Calculated properties

We ran AMSET without the carriers' screening of phonons (r2SCAN's bands fitted to HSE06's, with spin-orbit coupling) on AgZnGaS3 (Cm, no. 8) and found that its mobility of holes at 600 K by AMSET is 7 cm²/(V s), its peak power factor with holes at 600 K by AMSET is 7.0 μW/(cm K²), its Seebeck coefficient with 10¹⁹ holes per cm³ at 600 K by AMSET is 465 μV/K, its peak figure of merit with holes at 600 K for an assumed lattice is 0.35, its mobility of holes at 600 K by AMSET along the second-best axis is 2 cm²/(V s) and its rate at which polar phonons scatter holes in the pure crystal at 600 K is 232.7 per ps. We ran AMSET without the carriers' screening of phonons (r2SCAN's bands fitted to HSE06's, with spin-orbit coupling) on Cu4MgNb2Te8 (P-4m2, no. 115) and found that its mobility of holes at 600 K by AMSET is 20 cm²/(V s), its peak power factor with holes at 600 K by AMSET is 13.2 μW/(cm K²), its Seebeck coefficient with 10¹⁹ holes per cm³ at 600 K by AMSET is 429 μV/K, its peak figure of merit with holes at 600 K for an assumed lattice is 0.59, its mobility of holes at 600 K by AMSET along the second-best axis is 24 cm²/(V s) and its rate at which polar phonons scatter holes in the pure crystal at 600 K is 75.0 per ps.